Simulation summary

Ba$_6$Bi$_2$PN (P2$_1$/c); r2SCAN+rVV10; average Bader volume of Ba 31.6 Å³; average Bader volume of Bi 65.8 Å³; average Bader volume of P 39.6 Å³; average Bader volume of N 21.4 Å³
Th$_3$NpN$_6$ (R$\bar{3}$); r2SCAN meta-GGA; average Bader volume of Th 19.9 Å³; average Bader volume of Np 15.2 Å³; average Bader volume of N 16.0 Å³
Cr$_3$Nb(PO$_4$)$_6$ (R3); r2SCAN+U; average Bader volume of Cr 6.6 Å³; average Bader volume of Nb 8.7 Å³; average Bader volume of P 2.8 Å³; average Bader volume of O 15.5 Å³
Rb$_2$AgEuF$_6$ (P$\bar{1}$); r2SCAN meta-GGA; average Bader volume of Rb 26.5 Å³; average Bader volume of Ag 19.1 Å³; average Bader volume of Eu 15.2 Å³; average Bader volume of F 16.8 Å³
NiCuSn (P4$_2$/mmc); r2SCAN meta-GGA; average Bader volume of Ni 12.6 Å³; average Bader volume of Cu 15.0 Å³; average Bader volume of Sn 20.9 Å³
LaYMg$_{14}$ (Amm2); r2SCAN meta-GGA; average Bader volume of La 34.6 Å³; average Bader volume of Y 25.3 Å³; average Bader volume of Mg 23.9 Å³
La$_2$Ta$_3$Si$_4$ (P2$_1$/c); r2SCAN meta-GGA; average Bader volume of La 20.3 Å³; average Bader volume of Ta 17.2 Å³; average Bader volume of Si 20.2 Å³
Sc$_2$TaRu$_3$ (Cmmm); r2SCAN meta-GGA; average Bader volume of Sc 9.8 Å³; average Bader volume of Ta 13.6 Å³; average Bader volume of Ru 21.0 Å³
La$_2$PdZn$_7$ (P$\bar{4}$m2); r2SCAN meta-GGA; average Bader volume of La 23.0 Å³; average Bader volume of Pd 21.7 Å³; average Bader volume of Zn 17.9 Å³
C$_{13}$H$_{10}$BrN$_3$O$_3$ (P$\bar{1}$); r2SCAN+rVV10; average Bader volume of C 8.8 Å³; average Bader volume of H 5.4 Å³; average Bader volume of O 16.5 Å³; average Bader volume of N 14.1 Å³; average Bader volume of Br 32.8 Å³
Fe$_2$MnAl (Immm); r2SCAN meta-GGA; average Bader volume of Fe 14.0 Å³; average Bader volume of Mn 13.6 Å³; average Bader volume of Al 8.9 Å³
Ti2NbPd (P4/mmm); r2SCAN meta-GGA; average Bader volume of Ti 11.3 Å³; average Bader volume of Nb 19.9 Å³; average Bader volume of Pd 22.2 Å³
Rh$_2$CoSn (I4/mmm); r2SCAN meta-GGA; average Bader volume of Rh 16.6 Å³; average Bader volume of Co 11.0 Å³; average Bader volume of Sn 14.4 Å³
La$_{12}$Rh$_6$In (Im$\bar{3}$); r2SCAN meta-GGA; average Bader volume of La 28.3 Å³; average Bader volume of Rh 27.3 Å³; average Bader volume of In 48.0 Å³
Zr$_2$CoRu (Fm$\bar{3}$m); r2SCAN meta-GGA; average Bader volume of Zr 13.7 Å³; average Bader volume of Co 17.1 Å³; average Bader volume of Ru 23.5 Å³
Pd$_7$SnSb$_2$Te$_2$ (I4/mmm); r2SCAN meta-GGA; average Bader volume of Pd 18.0 Å³; average Bader volume of Sn 15.7 Å³; average Bader volume of Sb 25.3 Å³; average Bader volume of Te 27.6 Å³
CaCd$_2$O$_3$ (P$\bar{3}$m1); r2SCAN meta-GGA; average Bader volume of Ca 11.2 Å³; average Bader volume of Cd 14.2 Å³; average Bader volume of O 13.2 Å³
RhSbO4 (P21/c); r2SCAN meta-GGA; average Bader volume of Rh 11.8 Å³; average Bader volume of Sb 9.1 Å³; average Bader volume of O 11.6 Å³
Ag$_2$CdGeO$_4$ (I$\bar{4}$); r2SCAN meta-GGA; average Bader volume of Ag 18.3 Å³; average Bader volume of Cd 15.3 Å³; average Bader volume of Ge 7.7 Å³; average Bader volume of O 13.0 Å³
CrSnSeF$_2$ (P4/mmm); r2SCAN meta-GGA; average Bader volume of Cr 10.3 Å³; average Bader volume of Sn 24.5 Å³; average Bader volume of Se 27.0 Å³; average Bader volume of F 14.3 Å³
SrLaAuTeSe$_2$ (Cmcm); r2SCAN+rVV10; average Bader volume of Sr 20.3 Å³; average Bader volume of La 21.8 Å³; average Bader volume of Au 25.0 Å³; average Bader volume of Te 38.5 Å³; average Bader volume of Se 35.2 Å³
La$_4$SbAs$_2$S (Imma); r2SCAN+rVV10; average Bader volume of La 23.4 Å³; average Bader volume of Sb 41.4 Å³; average Bader volume of As 35.6 Å³; average Bader volume of S 32.1 Å³
Sn6AsSe3S2 (C2/m); r2SCAN+rVV10; average Bader volume of Sn 22.6 Å³; average Bader volume of As 27.2 Å³; average Bader volume of Se 29.1 Å³; average Bader volume of S 26.3 Å³
C7H6CuMo2N4O7 (P-1); r2SCAN+rVV10; average Bader volume of Cu 10.6 Å³; average Bader volume of Mo 9.2 Å³; average Bader volume of C 9.4 Å³; average Bader volume of O 14.7 Å³; average Bader volume of N 11.5 Å³; average Bader volume of H 4.4 Å³